wurtzite GaN (P63mc), Al on Ga's site next to interstitial N, charge 0, spin 1/2, about C1 symmetry, nucleus: Ga with 4 N at 1.86 to 1.93 Å, 1.86 Å from the atom with the most spin by DD-PBE0 on HSE06 geometries -> e²qQ/h for ⁶⁹Ga 12.6 MHz, site spin magnetisation (Voronoi-cell integration) 0.000 electrons
NiCp2 adsorbed on Ni/Si-terminated NiSi(111) precovered with 2.6 Si per nm², 1.54 nm² cell by RPBE//rev-vdW-DF2 (remark: the same calculation in rev-vdW-DF2 missed its lab check on clean surfaces) -> energy of adsorption (negative = exothermic) -0.44 eV, adsorption energy penalty vs. the clean surface (positive = weaker binding) 0.23 eV
H-covered Si(001)-2×1, strained by −1.5% in its plane, reaction C (second layer) + Si (top layer) → C (top layer) + Si (second layer) (direct exchange between the top two layers; the two bonded atoms swap places directly, with no adatom or vacancy to help), 2.29 nm² cell by rev-vdW-DF2//r²SCAN+rVV10 (remark: not checked against measurements) -> reaction energy ΔE -0.27 eV
reaction Co(tmeda)Cl2(g) + 4 SiH3Cl(g) → CoSi2(s) + tmeda(g) + 2 SiHCl3(g) + 5 H2(g), tmeda: tetramethylethylenediamine by r²SCAN+rVV10//rev-vdW-DF2 (remark: this method missed its lab check, putting depositions too far uphill) -> ΔE_rxn (electronic) -2.06 eV, ΔG at 200 °C with each gas at 1 bar -3.60 eV, ΔG at 300 °C with each gas at 1 bar -3.87 eV, ΔG at 400 °C with each gas at 1 bar -4.15 eV
[Ge(OH)5]⁻ + C3H4O4 = [Ge(C3H2O4)(OH)3(H2O)]⁻ + H2O (aqueous), ligand, in any protonation state: malonate by ωB97M-V/SMD//B3LYP-D4 with 12 explicit outer waters (remark: not checked against measurements, and ωB97M-V/SMD's mean absolute error on binding constants is 1.8 log units) -> log K_eq at 25 °C 6.6, standard reaction Gibbs energy at 25 °C -37.4 kJ mol⁻¹
gaseous MnO2, name: manganese dioxide by CCSD(T)//ωB97X-D3(BJ) (remark: not checked against measurements; spin-contaminated) -> vertical electron affinity EA_v 1.93 eV, EA_adiab 2.25 eV
beta-Si3N4, Pb incorporated on the Si sublattice by r2SCAN meta-GGA -> Bader charge of the Pb atom in charge state 0 1.85 e, Bader charge of the Pb atom in charge state -2 1.11 e
perovskite SrHfO3 with 1 Y and 1 Nb both substituting for Hf per 8 formula units, lowest arrangement found, stress-free, space group P-1, pseudocubic axes a ≤ b ≤ c, single domain at 0 K and fixed strain by r²SCAN+rVV10 with PBEsol's Born charges and ε∞ (remark: this method missed its lab check) -> lowest principal value of the static dielectric constant κ 29.0, second-largest eigenvalue of the total (electronic + ionic) dielectric tensor 39.0, largest principal zero-frequency dielectric constant 48.5
splitting of IrO(CH2CHCHCH2)* into co-products IrO* and CH2CHCHCH2* on the (211) face of iridium by harmonic transition-state theory on optB88-vdW//rev-vdW-DF2 (remark: the same calculation in rev-vdW-DF2 missed its lab check on barriers; the barrier may be far too high, as the path may not begin at the reactant's lowest pose) -> log10 of the forward rate constant in s⁻¹ at 200 °C 7.8, log10 of the forward rate constant in s⁻¹ at 300 °C 8.8, log10 of the forward rate constant in s⁻¹ at 400 °C 9.4, log10 of the backward rate constant in site⁻¹ s⁻¹ at 300 °C and unit coverages 1.2
HF2⁻-induced splitting of the Ti–O bond in a water-solvated titanium silicate cluster (Ti(OH)3-OSi(OH)3), 3 further explicit waters, etchant at 1 mol/L, a path on which the metal first binds the new group by ωB97M-V/SMD//B3LYP-D4 (remark: this method missed its lab check; the metal has fewer neighbors than in many solids, so may react far more easily than its film; the metal may hold too few waters; ωB97M-V's barriers on metals are below measured ones; forms with a further bridge, which can be much lower, were left out) -> gas-phase ΔE_el part of the activation Gibbs energy at 25 °C 77.0 kJ mol⁻¹, implicit solvation contribution to the free energy barrier at 25 °C -13.3 kJ mol⁻¹, ZPE part of the Gibbs barrier (25 °C) -12.2 kJ mol⁻¹, thermal enthalpy correction to ΔG‡ (excluding ZPE) at 25 °C -4.1 kJ mol⁻¹, entropic contribution (−TΔS‡) to the Gibbs free energy of activation at 25 °C 8.1 kJ mol⁻¹
wurtzite CoO(0001) with 5.7 bridging OH per nm² (a model of cobalt's native oxide), reaction [C2H3O2]* + MoCl5 → Cl* + [C2H3O2]MoCl4* at a full inhibitor layer of acetic acid (bound by AcOH + OH* → C2H3O2* + H2O; 5.7 per nm²), 1.40 nm² cell, gas at 10 Pa by transition-state theory on optB88-vdW//r²SCAN+rVV10 (remark: not checked against measurements; from a constrained structure, not a true saddle; its electronic state is in doubt; other bonds change too; the adsorbed precursor is ionized, so this holds only at about one per cell; the product can fall back, so it assumes a further step that takes 1 s; this method nearly closes the oxide's gap; with estimated vibrations) -> log10 of the net rate per site in s⁻¹ at 250 °C, for this reaction in the absence of competing ones -7.6, log10 of the net rate per site in s⁻¹ at 400 °C, for this reaction in the absence of competing ones -8.9, log10 of the net rate per site in s⁻¹ at 550 °C, for this reaction in the absence of competing ones -9.6
SiH2Cl* -> SiHCl* + H* on δ-Ni2Si(100) with Ni termination, in the b < a < c setting by harmonic transition-state theory on r²SCAN+rVV10//rev-vdW-DF2 (remark: the same calculation in rev-vdW-DF2 missed its lab check on barriers) -> log10 of the forward rate constant in s⁻¹ at 200 °C 10.1, log10 of the forward rate constant in s⁻¹ at 300 °C 10.8, log10 of the forward rate constant in s⁻¹ at 400 °C 11.3, log10 of the backward rate constant in site⁻¹ s⁻¹ at 300 °C and unit coverages 13.1